Simulation summary

Sc$_3$GeS$_2$ [P$\bar{3}$m1], tantalum-for-scandium substitution (next to 6 S), dopant: Ta, 3.7%
functional: DFT-PBEsol
density of electronic states g(E) within roughly 0.4 eV on either side of the Fermi level: 0.477 states/eV per atom